We ran RPBE on Mo diffusion in fcc Rh along the Σ3 (111) symmetric tilt grain boundary with tilt axis [1-10] (remark: the same calculation in r2SCAN missed its lab check) and found that its Q along [1-10] (formation + migration) is 3.24 eV, its Q along [11-2] (formation + migration) is 3.24 eV, its change in diffusion activation energy from bulk to boundary (direction of lowest activation energy) is -0.44 eV and its activation energy in the easiest direction minus the bulk value, plus the segregation energy is -0.50 eV.

We ran RPBE on grain-boundary diffusion of B along the (20-21)[1-210] symmetric tilt boundary of hcp Ru (remark: the same calculation in r2SCAN missed its lab check) and found that its Q along [1-210] (formation + migration) is 0.91 eV, its Q along [10-1-4] (formation + migration) is 3.11 eV, its change in diffusion activation energy from bulk to boundary (direction of lowest activation energy) is -0.75 eV and its activation energy in the easiest direction minus the bulk value, plus the segregation energy is -2.19 eV.

We ran PBEsol on volume diffusion of In in BCC Mo (remark: the same calculation in r2SCAN missed its lab check) and found that its activation enthalpy of diffusion, including any defect formation enthalpy is 3.94 eV.

We ran r2SCAN on diffusive transport of tin along the Ir(111)/TiN(111) coincidence interface (TiN terminated by Ti) (matched at 16:13 surface cells, rotated by 13.9°, TiN strained by 0.8% and 0.8%) (remark: this method missed its lab check; an idealized interface; metastable, as the host can rebuild around the defect) and found that its Q along [-101] (formation + migration) is 3.53 eV, its Q along [1-21] (formation + migration) is 3.53 eV, its change in diffusion activation energy from bulk to boundary (direction of lowest activation energy) is -0.35 eV and its activation energy in the easiest direction minus the bulk value, plus the segregation energy is -0.73 eV.

We ran RPBE on Bi diffusion along the Σ11 (113)[1-10] symmetric tilt grain boundary in fcc Ir (remark: the same calculation in r2SCAN missed its lab check) and found that its Q along [1-10] (formation + migration) is 2.57 eV, its Q along [33-2] (formation + migration) is 3.31 eV, its change in diffusion activation energy from bulk to boundary (direction of lowest activation energy) is -0.69 eV and its activation energy in the easiest direction minus the bulk value, plus the segregation energy is -1.69 eV.

We ran RPBE on Mn diffusion along the fcc-Cu (001) Σ5 twist grain boundary (remark: the same calculation in r2SCAN missed its lab check) and found that its Q along [310] (formation + migration) is 0.80 eV.

We ran RPBE on Ta interface diffusion at the Ru(0001) ∥ TiN(111) CSL interface (Ti termination) (matched at 16:13 surface cells, rotated by 13.9°, TiN strained by 0.3% and 0.3%) (remark: the same calculation in r2SCAN missed its lab check; an idealized interface) and found that its Q along [2-1-10] (formation + migration) is 3.98 eV, its Q along [01-10] (formation + migration) is 3.98 eV, its change in diffusion activation energy from bulk to boundary (direction of lowest activation energy) is -0.77 eV and its activation energy in the easiest direction minus the bulk value, plus the segregation energy is -0.93 eV.

When Zr diffusion along the coincidence interface of Cu(111) with C-terminated 3C-SiC(-1-1-1) (matched at 13:9 surface cells, rotated by 13.9°, SiC strained by -1.4% and -1.4%) is calculated with PBEsol (remark: the same calculation in r2SCAN missed its lab check; an idealized interface), the Q along [-101] (formation + migration) is 1.80 eV, the Q along [1-21] (formation + migration) is 1.80 eV, the change in diffusion activation energy from bulk to boundary (direction of lowest activation energy) is 0.13 eV and the activation energy in the easiest direction minus the bulk value, plus the segregation energy is -1.91 eV.

We ran r2SCAN on in-plane diffusion of O in the Σ3 (112)/[1-10] symmetric tilt GB of BCC Nb (remark: this method missed its lab check) and found that its Q along [1-10] (formation + migration) is 1.54 eV, its Q along [11-1] (formation + migration) is 1.49 eV, its change in diffusion activation energy from bulk to boundary (direction of lowest activation energy) is 0.39 eV and its activation energy in the easiest direction minus the bulk value, plus the segregation energy is 0.16 eV.

When bulk diffusion of Te in fcc Ag is calculated with RPBE (remark: the same calculation in r2SCAN missed its lab check), the activation enthalpy of diffusion, including any defect formation enthalpy is 0.99 eV.